An O atom (bonded to 1 In, 1 Ga and 1 Zn; 3.19 Å from the defect) at interstitial H (charge -1; as H on metal; nearest metals In at 1.8 Å, Zn at 2.0 Å, Zn at 2.5 Å, Ga at 3.2 Å and Zn at 3.2 Å) in a-InGaZnO4 cooled at a rate of 270 × 10¹² K/s was studied in HSE06 on r²SCAN geometries (remark: such values missed their lab check; a learned potential made the glass; usually not the lowest form at this charge; includes a lasting rearrangement of the glass), where its electric quadrupole coupling constant C_Q of the O-17 nucleus equals -4.77 MHz.
Within HSE06 on r²SCAN geometries, an O atom (bonded to 1 In and 2 Ga at 1.83 to 2.16 Å) in a-InGaZnO (In:Ga:Zn = 2:3:1) (defect-free, quenched sample 1) (remark: such values missed their lab check; a learned potential made the glass; the sign means little, as η is near 1) is found to have an electric quadrupole coupling constant C_Q of the O-17 nucleus of 3.89 MHz.
An O atom (bonded to 2 In and 1 Zn; 3.42 Å from the defect) at an O vacancy (charge 0; the missing O was bonded to 1 In, 2 Ga and 1 Zn; nearest metals In at 1.7 Å, Ga at 2.0 Å, Zn at 2.1 Å, Ga at 2.2 Å and In at 3.7 Å) in a-InGaZnO (In:Ga:Zn = 3:1:2) was studied in HSE06 on r²SCAN geometries (remark: such values missed their lab check; a learned potential made the glass; it may ionize in a larger cell), where its electric quadrupole coupling constant C_Q of the O-17 nucleus equals 5.36 MHz.
An O atom (bonded to 3 In at 2.04 to 2.10 Å) (the 3rd highest in coupling of 3 such) in amorphous-phase In2O3 (defect-free, quenched sample 1) was studied in r2SCAN (remark: such values missed their lab check; a learned potential made the glass), where its electric quadrupole coupling constant C_Q of the O-17 nucleus equals 3.55 MHz and its electric field gradient asymmetry parameter equals 0.15.